Calculated properties

Task: estimate the DFT (PBEsol) result for GdYIr3Ga (R3m).
Answer: lowest optical phonon at the zone centre (negative if imaginary) 55.23 cm⁻¹

Q: What does MS2 give for BaSrPdAg (F-43m)?
A: The calculated band gap is 0.00 eV.

Task: estimate the PET-OMat-S (machine-learned potential) result for Al4C2SSe (I-4).
Answer: elastic constant C44 93.11 GPa, Poisson's ratio (Hill average) 0.242, longitudinal speed of sound in a polycrystal 7.863 km/s, transverse speed of sound in a polycrystal 4.586 km/s and elastic Debye temperature 599.6 K

Task: estimate the SG4 result for Cu2ZnAsS4 (I-42m).
Answer: formation energy -0.24 eV per atom